## a-In–Ga–Zn–O with cation ratio In:Ga:Zn = 4:2:3, In atom (with a share of the trapped electrons; neighbours O at 2.13, 2.13 and 2.26 Å; nearest metal In at 2.81 Å; 1.49 Å from the defect) at an O vacancy (charge 0; the missing O was bonded to 3 In; nearest metals In at 1.5 Å, In at 2.1 Å, In at 2.5 Å, Zn at 2.8 Å and Zn at 3.3 Å)
LAK ΔSCF on r2SCAN geometries results
remark: not checked against measurements; a learned potential made the glass
core-level In 3d binding-energy shift (relative to its element's mean in the defect-free film): 0.01 eV

## reaction [VO(H$_3$SiO$_4$)(OH)(H$_2$O)$_3$]⁺ ⇌ [VO(H$_3$SiO$_4$)(OH)$_2$] + 2 H$_2$O + H⁺ in aqueous solution, ligand, in any protonation state: silicate
ωB97M-V/SMD//B3LYP-D4 with no outer waters and a literature proton hydration energy results
remark: this method missed its lab check; the method's mean absolute error on like measurements is 4.1 log units
pKa at 25 °C: -10.5
standard Gibbs energy of reaction at 25 °C: -59.7 kJ/mol

## aluminum cluster containing 3 atoms, supported on titanium(0001), lowest form found, unreacted with the surface
r2SCAN+rVV10 results
remark: this method missed its lab check; the slab's magnetism may be an artefact
binding energy per atom against isolated adatoms (positive if bound): 0.27 eV
energy to detach one atom as an isolated adatom: 0.47 eV
energy per atom relative to the bulk metal: -0.19 eV
binding energy per atom against free atoms (positive if bound): 3.93 eV

## α-Al$_2$O$_3$ in R-3c, Ru substitutional on Al, net spin 1 μB at charge -2 and 2 μB at charge -3, in a metastable form at charge -2
HISS results
remark: one charge is never the lowest (negative U); this method missed its lab check
transition level above valence band (-2/-3): 8.04 eV
transition level below conduction band (-2/-3): 1.41 eV

## the reaction SiH* → H* + Si* on Si-terminated hexagonal MoSi2(10-11)
optB88-vdW//rev-vdW-DF2 results
remark: not checked against measurements
reaction energy (each species adsorbed separately): -0.17 eV

## aqueous acid–base equilibrium [MnF$_2$(H$_2$O)$_4$] ⇌ H⁺ + [MnF$_2$(OH)(H$_2$O)$_3$]⁻
ωB97M-V/SMD//B3LYP-D4 with 12 explicit outer waters results
remark: this method missed its lab check; the method's mean absolute error on like measurements is 1.6 log units
pKa at 25 °C: 11.5
standard Gibbs energy of reaction at 25 °C: 65.4 kJ/mol

## one Rh atom on free-standing monolayer h-BN with a four-atom hole (one N and its three neighbours) whose 6 rim atoms are replaced by O
HSE06+rVV10 on r2SCAN+rVV10 geometries results
remark: not checked against measurements
barrier to pass through the sheet from where it lands: 0.38 eV

## a-In–Ga–Zn–O with cation ratio In:Ga:Zn = 5:1:6, O atom (bonded to 1 In and 3 Zn; 4.00 Å from the defect) at interstitial H (charge -1; as a hydroxyl; nearest metals In at 2.5 Å, In at 2.6 Å, Zn at 2.6 Å, Zn at 2.7 Å and In at 2.9 Å)
r2SCAN results
remark: not checked against measurements; a learned potential made the glass; it may ionize in a larger cell; metals trap two of the electrons, and in HSE06 such forms are almost never as stable as charge +1; includes a lasting rearrangement of the glass; without the cell's charged background, about 0.2 eV higher per unit of positive charge; with the core hole its sign may differ
initial-state O 1s binding-energy shift (relative to its element's mean in the defect-free film): -0.04 eV
initial-state O 1s binding-energy shift (relative to the same atom without the defect): -0.07 eV